Compound & Space group & Case & Method & Computed energy band gap [eV] \\
\hline
InBPAs & P3m1 & +1.6% equibiaxial strain in (10-10) & r2SCAN & 0.0 \\